Computed values

LDA run on bcc Fe in No. 229, (001) face, 14.2 Å film finished: magnetic moment = 2.41 μB per atom
PBEsol run on FeB, (001) slab, about 8 Å thick, with Co for the outermost Fe finished: magnetic moment = 0.65 μB per atom
PBEsol run on CoZnOS in No. 156, (11-20) face, 3.4 Å film finished: magnetic moment = 0.75 μB per atom
r2SCAN run on B2 CoFe in Pm-3m, (110) surface, 10.0 Å film finished: magnetic moment = 2.36 μB per atom
LDA (VWN) run on NdOI in No. 129, 2D form, 1 layer finished: magnetic moment = 1.00 μB per atom
LDA run on MnFeNi2 in No. 47, (110) face, 4.0 Å film (remark: not the ground state) finished: magnetic moment = 1.92 μB per atom
HSE06 run on Cu4MnCdSn2S8 in No. 38 finished: magnetic moment = 0.31 μB per atom
PBEsol run on Y6FeCu3 in No. 174 finished: magnetic moment = 0.04 μB per atom
r2SCAN+rVV10 run on CoNiF4 in Cmmm, (010) surface, 10.0 Å film finished: magnetic moment = 0.83 μB per atom
PBE run on Ni in No. 225 finished: magnetic moment = 0.65 μB per atom; vs experimental value: saturation moment per atom 0.6 μB (bulk value)
PBEsol run on FePdNi in No. 44, (010) face, 5.3 Å film finished: magnetic moment = 1.38 μB per atom
LDA run on Ir5CoAl6 in No. 65, (010) face, 19.1 Å film finished: magnetic moment = 0.00 μB per atom
PBEsol run on Cu2Sb-type MnAlGe in No. 129, (100) face, 9.6 Å film finished: magnetic moment = 0.75 μB per atom
r2SCAN run on Pd4Co2Si3 in No. 38 finished: magnetic moment = 0.22 μB per atom
PBE run on WFeCo2P2 in No. 31 finished: magnetic moment = 0.40 μB per atom
PBE run on PdNi2 in No. 164 finished: magnetic moment = 0.56 μB per atom
PBE run on CoPt2Ni3, (100) film, about 13 Å thick (on the ordered crystal's own axes), with Pd for the outermost Pt finished: magnetic moment = 0.79 μB per atom
PBE run on CrP, (001) slab, about 9 Å thick, with Sb for the outermost P finished: magnetic moment = 0.48 μB per atom
PBE run on CoAg in No. 187 finished: magnetic moment = 0.89 μB per atom
PBE run on VO2, (100) film, about 11 Å thick finished: magnetic moment = 0.34 μB per atom
LDA run on TiVP2Te6 in No. 5 finished: magnetic moment = 0.18 μB per atom
PBE run on NiFe in No. 129, (110) face, 7.0 Å film finished: magnetic moment = 1.70 μB per atom
SCAN run on Co3Ni2Cu3Al8 in No. 25 finished: magnetic moment = 0.12 μB per atom
PBE run on MgTiAgTl, (110) slab, about 10 Å thick, with In for the outermost Tl finished: magnetic moment = 0.07 μB per atom
PBE run on RuFe in No. 221, (110) face, 8.4 Å film finished: magnetic moment = 1.47 μB per atom
PBEsol run on fcc Co finished: magnetic moment = 1.70 μB per atom; vs experimental value: saturation moment per atom 1.7 μB (close-packed cubic)
PBE run on CoCu in No. 12, (100) face, 8.2 Å film finished: magnetic moment = 0.83 μB per atom
LDA run on Heusler MnNi2Sb in No. 225 finished: magnetic moment = 0.99 μB per atom; vs experimental value: saturation moment per atom 0.88 μB (L2_1)
PBE run on NiCuO4 in No. 74, (110) face, 7.9 Å film finished: magnetic moment = 0.11 μB per atom
WC run on Mn2GaAl in Pmmm finished: magnetic moment = 1.19 μB per atom
PBEsol run on Ni3Ga, (111) film, about 8 Å thick, with Si for the outermost Ga finished: magnetic moment = 0.13 μB per atom
MS2 run on Li2MnO2F in Cc, (010) surface, 4.4 Å film finished: magnetic moment = 0.67 μB per atom